## potassium copper telluride (KCu₂Te₂) (I4/mmm)
PBEsol results
V/N: 24.8 A^3/atom

## lanthanum nickel osmium silicide (La₂NiOsSi₆) (P4mm)
r²SCAN+rVV10 results
V/N: 17.5 A^3/atom

## scandium platinum arsenide (ScPtAs) (F4̄3m)
r2SCAN results
density: 9.21 g/cm^3
ΔE vs. competing phases: 303 meV atom⁻¹
cohesive energy E_c: 5.16 eV per atom
DOS at the Fermi level: 0.03 per eV per atom

## AgBi₂S₃Br (P2₁/m)
r²SCAN+rVV10 results
density: 6.58 g/cm^3
ΔE vs. competing phases: 36 meV atom⁻¹
cohesive energy E_c: 3.15 eV per atom